Calculations on the band of the wag of AsH2 bonded to Si (one mode per cell) at the reacting site after the step AsH3(g) → AsH2* + H* (at the two atoms of one dimer (bare Si and bare Si)) on clean (2 × 1) Si(001) surface (A_cell = 2.4 nm²) with r2SCAN+rVV10 (remark: the product may have lower forms) yield a harmonic frequency ω of 599 1/cm and a harmonic wavenumber after deuteration (H → D) of 447 1/cm. With r2SCAN+rVV10, we obtain for the reaction [C5H4N]* + MoO2Cl2 → Cl* + [C5H4N]MoO2Cl* at a full inhibitor layer of pyridine (bound by pyridine → C5H4N* + ½ H2; 4.7 per nm²) on pristine Cu(111) (slab cell with a surface area of 1.48 nm²) (remark: not checked against measurements; from a constrained structure, not a true saddle; the adsorbed precursor is ionized, so this holds only at about one per cell) an activation energy from the adsorbed state of 1.53 eV. Calculations on the band of the O-H stretch of OH bonded to Si (2 modes per cell) at the reacting site before the step O-H* + SiPh(OMe)3 → O-SiPh(OMe)2* + MeOH on amorphous SiO2 surface carrying 4.1 × 10¹⁴ OH/cm² (A_cell = 1.5 nm²) with PBEsol (remark: not checked against measurements; one small patch, and a learned potential made the glass; rough, from few k-points) yield a sum of the two in-plane components of the infrared intensity per cell of 160 km/mol. With r2SCAN+rVV10, we obtain for polar orthorhombic (Pca21) HfO2 with Al on 6.25% of the cation sites, Ti on 3.12% of the cation sites and compensating vacancies on 1.56% of the O sites (stress-free, one quasi-random Hf29Al2TiO63 cell) a volume/cation of 32.76 Å³ and a mean polar displacement of the anions from their fluorite sites of 0.236 Å. With r2SCAN+rVV10, we obtain for isolated Au adatom on an unsupported 1T-HfS2 monolayer (remark: a shallow level, mostly set by the cell's size; depends on the cell's size; such values missed their lab check) a trap level E_t − E_v (0/+) of 1.38 eV, a trap depth E_c − E_t (0/+) of 0.25 eV and a position of the +1/0 defect transition level relative to E_vac of -5.33 eV. Calculations on the gas-phase dissociative ionization e⁻ + Ta(NtBu)(OH) → Ta(OH) + NtBu⁺ (rearranged) + 2 e⁻ with B2GP-PLYP-D3(BJ)//ωB97X-D3(BJ) (remark: not checked against measurements; spin-contaminated) yield an E_th (thermochemical, 0 K) of 12.42 eV. Calculations on a surface Al atom (bonded to F and 2 O, and to Cl of the adsorbate; 1.0 Å below the adsorbate-free surface's top heavy atom) beside intact adsorbed TaCl5 on amorphous Al2O3 with 7.2 F per nm² (coverage 0.90 per nm²) with HSE06 ΔSCF on r2SCAN+rVV10 geometries (remark: its lab check passed, but had no case like this; one small patch, and a learned potential made the glass; the surface is metastable, as it has a lower form; a bond of the surface opens) yield a ΔE_B(Al 2p3/2) relative to the substrate line of -0.29 eV. With PBEsol on r2SCAN+rVV10 geometries, we obtain for a free-standing β-Ga2O3 (100) slab (C2/m phase) with 6 cation layers (orientation given for a 12.2 × 3.0 × 5.8 Å bulk cell, uncapped film at its equilibrium in-plane lattice constants, areas referred to the as-cut film) (remark: not checked against measurements) a γ_surf (mean of both faces) of 0.57 J/m², an energy relative to the bulk β (C2/m) phase of 104.4 meV per cation and a size of the vacuum-level shift from one face to the other of 0.00 eV. With PBEsol, we obtain for the Pd–vacancy pair moving on the Ti sublattice in C54 titanium disilicide in #70 (path: the lowest for long-range travel) (remark: a rival form or path lies close; not checked against measurements) a lowest principal component of the activation elastic dipole tensor, transition state minus the orientation average of the ground state (positive if the crystal expands) of -0.8 eV, an intermediate principal value of the saddle-point elastic dipole tensor relative to the orientation-averaged ground state (positive = expansive) of 6.9 eV and a largest principal value of the saddle-point elastic dipole tensor relative to the orientationally averaged ground-state dipole tensor (positive for lattice expansion) of 18.3 eV. Calculations on the etch step *HfF3 + HF(g) → *HfF3-F + H (on 1 O) (HF splitting its H-F bond; once the site has reacted with 3 HF) on bare amorphous HfO2 (1.19 nm² cell) with r2SCAN+rVV10 (remark: one patch of a glass that a learned potential made) yield a ΔZPE of activation from the adsorbed state of 0.00 eV, a zero-point contribution to the energy of the transition state above the separated reactants of 0.06 eV and a ΔZPE of adsorption before reaction of 0.06 eV. With HSE06, we obtain for interstitial O in a non-crystalline In-Ga-Zn mixed oxide (In:Ga:Zn = 2:1:3 by moles of metal) (at a site where it rests at charge 0 as a peroxide ion, with O bonded to In at 2.16 Å, In at 2.25 Å, In at 2.29 Å, and O bonded to Zn at 2.07 Å, Zn at 2.10 Å, Fermi level at the conduction band minimum, against ½O2) (remark: a learned potential made the glass; not checked against measurements, and a related check on crystals missed; a single hole may be bound too weakly; one site in one model; a lower form of another sort isn't counted) a formation energy in charge state -1 of 0.70 eV. Calculations on Li on Zn's site next to a vacancy of In in InGaZnO4 in P2/m (with its cations ordered, on the In site with 6 O neighbours at a mean 2.19 Å, net spin 1 μB at charge -1 and 2 μB at charge -2, in a metastable form at charge -1) with DD-r2SCAN (remark: may be a broken-symmetry spin state; one charge is never the lowest (negative U)) yield a trap level E_t − E_v (2−/−) of 1.53 eV and a trap depth E_c − E_t (2−/−) of 2.55 eV. Calculations on the V_Si–F_C center in 4H-silicon carbide (4H polytype, charge +1, spin 1, on the hexagonal site of Si and the quasi-cubic site of C, about Cs symmetry, nucleus: F with 2 Si at 1.88 Å, part of the defect, 3.27 Å from the atom with the most spin) with PBEsol on HSE06 geometries (remark: rough, as it's sensitive to the k-mesh; in a test radical the isotropic part was over 25% off the all-electron value) yield an isotropic part of the fluorine-19 hyperfine coupling of -7.83 MHz and an anisotropic ¹⁹F hyperfine constant b (A∥ = a + 2b) of -0.97 MHz. With harmonic transition-state theory on r2SCAN+rVV10//rev-vdW-DF2, we obtain for the reaction MoHCp2* → MoH(Cp)* + (Cp)* on Mo(111) (remark: the same calculation in rev-vdW-DF2 missed its lab check on barriers; the barrier may be too low, as DFT didn't follow the whole path; the barrier may be far too high, as the path may not begin at the reactant's lowest pose) a log₁₀ of the forward rate constant k_f (s⁻¹) at 200 °C of 6.6, a log₁₀ of the forward rate constant k_f (s⁻¹) at 300 °C of 7.5, a log₁₀ of the forward rate constant k_f (s⁻¹) at 400 °C of 8.2 and a log10(k_rev/s⁻¹) at 300 °C, per site at unit coverages of 1.7. With ωB97X-D3(BJ), we obtain for gaseous ZnEtBr⁺ (doublet, cation of: bromo(ethyl)zinc) a zinc–carbon distance (centre to ligand) of 2.142 Å, a Zn–Br distance of 2.189 Å and an angle subtended at Zn by Br and C of 178 degrees. Calculations on the point defect Si_Ta in Ta (tantalum) in #229 with PBEsol (remark: this method missed its lab check) yield a principal value of the isotropic elastic dipole tensor, P (positive = expansive) of -5.8 eV. With r2SCAN+rVV10, we obtain for the reaction Mo(cht)(CO)3 → C10H7MoO3* + H* (by C-H scission; Mo(cht)(CO)3 = tricarbonyl(cycloheptatriene)molybdenum) at a full inhibitor layer of bis(dimethylamino)dimethylsilane (bound by SiMe2(NMe2)2 → SiC4H12N* + C2H6N*; 1.3 per nm²), less one molecule per cell, on pristine W(110) (slab cell with a surface area of 1.48 nm²) a C–H distance between the reacting atoms in the transition state of 1.63 Å, a H–W distance between the reacting atoms in the transition state of 1.79 Å and a C–W distance between the reacting atoms in the transition state of 2.21 Å. With r2SCAN ΔSCF on r2SCAN+rVV10 geometries, we obtain for a Ru atom (in C14H17Ru; bonded to 8 C, and to 2 Al and Ru of the surface) of reacted Ru(EtCp)2 (split into C14H17Ru (on Al and Ru) and H (on Ru)) on clean (110) surface of RuAl (adsorbate coverage of 1.00 per nm²) (remark: not checked against measurements; other products may be lower; less sure for a transition metal in a compound) a core-level Ru 3d5/2 binding-energy shift (relative to Ru bonded to 10 C in gaseous Ru(EtCp)2, after adding the adsorbate-free surface's work function) of -0.72 eV, an initial-state part of the Ru 3d5/2 shift (relative to Ru bonded to 10 C in gaseous Ru(EtCp)2, after adding the adsorbate-free surface's work function) of 1.96 eV and a final-state (screening) part of the Ru 3d5/2 shift (relative to Ru bonded to 10 C in gaseous Ru(EtCp)2, after adding the adsorbate-free surface's work function) of -2.68 eV. With HSE06, we obtain for an O vacancy with added NH near the interface of amorphous HfO2 on amorphous In2O3 (5.4 Å deep in a-HfO2, measured from interface 1) (remark: one site in one model; not checked against measurements) a NH-radical binding energy (bound if >0), q = +1 before and after binding of 4.54 eV and a NH-radical binding energy (bound if >0), q = 0 before and after binding of 6.49 eV. Calculations on the recoil ejection of Cl from the surface of initially clean Ru(0001) surface with Cl at a coverage of 5.3 × 10¹⁴ cm⁻² (4.096 eV Cl recoil perpendicular to and away from the surface, outermost site, 3 Cl–Ru surface bonds, cell area 0.76 nm², 0 K, one run) with r2SCAN molecular dynamics yield a maximum restoring force on the Cl atom of 2.06 eV/Å, a vertical rise Δz of Cl at maximum force of 0.68 Å, an ejection angle from the surface normal as the Cl clears the surface of 0 degrees, an E_kin,∥(Cl) on clearing the surface of 0.00 eV, a kinetic energy E_k of the slab as the chlorine atom comes free of the surface of 0.02 eV and a largest displacement of any substrate atom when the chlorine atom breaks free of the surface of 0.07 Å. Calculations on the 60 Ga atoms in amorphous In-Ga-O with In:Ga = 1:5 (melt-quench model no. 2, without defects) with r²SCAN (remark: such values missed their lab check; a learned potential made the glass) yield an overall mean magnitude of the ⁷¹Ga NMR quadrupolar coupling C_Q of 16.1 MHz, a site-averaged magnitude of the ⁷¹Ga NMR quadrupolar coupling C_Q (34 sites with 4 O in the first coordination shell) of 15.8 MHz, a site-averaged magnitude of the ⁷¹Ga NMR quadrupolar coupling C_Q (20 sites with 5 O in the first coordination shell) of 17.9 MHz and a site-averaged magnitude of the ⁷¹Ga NMR quadrupolar coupling C_Q (6 sites with 6 O in the first coordination shell) of 11.9 MHz. Calculations on zinc blende ZnO co-doped with 8.33% Li and 8.33% Ga on the cation sites (zero pressure, one Zn40Li4Ga4O48 SQS) with r2SCAN+rVV10 yield a volume/cation of 23.08 Å³. With HSE06, we obtain for an O-vacancy complex with 2 N in place of 2 neighboring O, near the interface between amorphous HfO2 and the amorphous In3GaZn2O8 beneath it (0.5 Å deep in a-In3GaZn2O8, measured from interface 1) (remark: one site in one model; the defect moves or rebonds away from this site) a net magnetic moment (spin only) in charge state +2 of 0.00 μ_B. With r²SCAN, we obtain for La-doped tetragonal (P42/nmc) Hf0.5Zr0.5O2 with La on 6.25% of cation sites and compensating vacancies on 1.56% of O sites (polar-phase (111) in-plane lattice, ε_∥ = -1%, this phase in its lowest-energy epitaxial orientation, single quasirandom Hf15Zr15La2O63 supercell) (remark: the same calculation in r2SCAN+rVV10 missed its lab check; the tetragonal cell is distorted, and is tetragonal only on average) an average low-frequency dielectric constant at constant strain of 38.3, an out-of-plane static dielectric constant (constant strain, fourfold axis ~55° from the surface normal) of 33.8, a minimum principal value of the static relative permittivity tensor at fixed strain of 21.3, an intermediate principal static dielectric constant at constant strain of 39.0 and a largest principal static ε_r at constant strain of 54.6. Calculations on a •Si≡C_3 centre near the polar-face 4H-SiC/SiO2 interface (0.8 Å into the 4H-SiC from interface 1, the Si face, (0001), of 4H-SiC against SiO2, total charge 0, reaction: Si• + H2O → Si-OH + H) with r2SCAN + harmonic transition-state theory (remark: one path at one site in one model; the released atom ends up bonded, not free; only H's modes are counted, with one too many at the saddle; no tunnelling; not checked against measurements) yield a KIE (k_H/k_D) of the forward reaction at 125 °C of 1.4, a KIE (k_H/k_D) of the forward reaction at 400 °C of 1.2, a ratio of reverse rate constants for H and D, k_r(H)/k_r(D), at 125 °C of 1.0 and a ratio of reverse rate constants for H and D, k_r(H)/k_r(D), at 400 °C of 1.0. With LAK on r2SCAN geometries, we obtain for Ti-substituted R3m InGaZnO4 (Zn-site fraction 6.25%, dopant density 7.7×10²⁰ cm⁻³) (periodically doped crystal, Ga and Zn segregated by layer, neutral dopants, cell held at the pristine r2SCAN size and shape, no spin-orbit interaction) (remark: the same calculation in HSE06 missed its lab check) an optical effective mass of the conduction electrons of 0.535 m_0 and an unscreened plasma frequency of 1.99 eV. Calculations on a CaTiO3-based perovskite alloy with 3 Y on the Ca sublattice and 3 Al on the Ti sublattice per 8 formula units (one special quasirandom structure, stress-free, space group P1, pseudo-cubic axes ordered a ≤ b ≤ c) with r2SCAN+rVV10 (remark: not checked against measurements) yield an a-axis lattice constant of 3.754 Å, a b of 3.766 Å, a length of lattice vector c of 3.779 Å and a V/f.u. of 53.43 Å³. Calculations on P on Hf's site in HfZrO4 in P-1 (an ordered alloy) with HSE06 yield a P–O nearest-neighbour bond length for charge +1 of 1.52 Å, a P displacement from the ideal lattice site, charge state +1 of 0.68 Å, a P–O nearest-neighbour bond length for charge -1 of 1.63 Å and a P displacement from the ideal lattice site, charge state -1 of 0.60 Å. With r2SCAN with half a core hole, we obtain for an O atom (neighbours Zn at 2.01 Å (which has 4 O), Zn at 2.04 Å (4 O), In at 2.09 Å (5 O), In at 2.12 Å (6 O)) in amorphous In-Ga-Zn oxide (In:Ga:Zn = 5:1:6) (defect-free, quenched sample 4, 1 eV broadening, energy scale calibrated to ZnO's measured peak) (remark: not checked against measurements; a learned potential made the glass) a maximum cross-section σ_max of the 1st of 4 O K-edge absorption peaks of 1.01 Mb, a maximum cross-section σ_max of O K-edge absorption peak 2 of 4 of 0.82 Mb, an oxygen K-edge X-ray absorption cross section at peak 3 of 4 of 0.82 Mb and an absolute height of the 4th of 4 oxygen K-edge XAS peaks of 0.53 Mb. With r2SCAN+rVV10, we obtain for the point defect Fe_i in zinc blende aluminum antimonide (remark: a lower state may be missing) a number of unpaired electrons in the +1 charge state of 3, a number of unpaired electrons in the 0 charge state of 2, a number of unpaired electrons in the -1 charge state of 3, a Fe site-projected magnetic moment inside the PAW augmentation sphere, defect charge +1 of 2.83 μ_B, a Fe site-projected magnetic moment inside the PAW augmentation sphere, defect charge 0 of 2.27 μ_B and a Fe site-projected magnetic moment inside the PAW augmentation sphere, defect charge -1 of 2.48 μ_B. With HSE06 ΔSCF on r2SCAN geometries, we obtain for the O_i–C_N center in β-silicon nitride (charge +1, on the N site with 3 Si at 1.73 Å, atom: Si with 1 O at 1.62 Å and 3 N at 1.67 to 1.70 Å, 1.6 Å from the defect) (remark: such values missed their lab check; the frozen core may make Si's shifts 10 to 20% too large) a Si 2p core-level shift relative to the perfect crystal of 0.92 eV. Calculations on a surface Co atom (bonded to 7 Si, and to 2 C of the adsorbate; 0.4 Å below the adsorbate-free surface's top heavy atom) beside intact adsorbed CpH on (111)-oriented CoSi2 with a bare surface ending in the atomic planes Si, Co, Si (adsorbate coverage of 0.91 per nm²) with r2SCAN on r2SCAN+rVV10 geometries yield a Bader charge on Co in the ground state of -0.73 e and an atoms-in-molecules (AIM) charge on Co with the core vacancy present and its charge counted of -0.52 e.